formula & system & method & remark & elastic modulus C44 [GPa] & elastic modulus C55 [GPa] & elastic modulus C66 [GPa] \\
\hline
polar orthorhombic (space group No. 29) Hf$_{0.5}$Zr$_{0.5}$O$_{2}$ co-substituted with La (12.5% of cation sites) and Ti (6.25% of cation sites) plus compensating O-site vacancies (3.12% of O sites) & fully relaxed, one Hf$_{13}$Zr$_{13}$La$_{4}$Ti$_{2}$O$_{62}$ special quasirandom structure (SQS), single-domain, x_1 along the long axis and x_3 along P, with P referenced to fluorite & r²SCAN+rVV10 & not checked against measurements & 64 & 56 & 83 \\
polar orthorhombic HfO$_{2}$ (space group 29) with cation-site Tb at 6.25% and compensating O vacancies on 1.56% of the O sublattice & fully relaxed, one Hf$_{30}$Tb$_{2}$O$_{63}$ special quasirandom structure (SQS), single-domain, x_1 along the long axis and x_3 along P, with P referenced to fluorite & DFT (PBEsol) & not checked against measurements & 85 & 80 & 117 \\